Calculated properties

Calculations on Pd5Ga2Sn (space group I4/mcm) with r²SCAN yield an electrons per atom (filled shells, Pd 4d) of 9.3, a band centre from the Fermi level (filled shells, Pd 4d) of -3.14 eV, an electrons per atom (filled shells, Ga 4s) of 1.1, a band centre from the Fermi level (filled shells, Ga 4s) of -7.27 eV, an electrons per atom (filled shells, Ga 4p) of 2.1 and a band centre from the Fermi level (filled shells, Ga 4p) of -3.88 eV.
With r²SCAN, we obtain for BaNiZn (space group Pnma) an electrons per atom (filled shells, Ba 5p) of 6.0, a band centre from the Fermi level (filled shells, Ba 5p) of -14.06 eV, an electrons per atom (filled shells, Ni 3d) of 9.1, a band centre from the Fermi level (filled shells, Ni 3d) of -1.47 eV, an electrons per atom (filled shells, Zn 3d) of 10 and a band centre from the Fermi level (filled shells, Zn 3d) of -7.19 eV.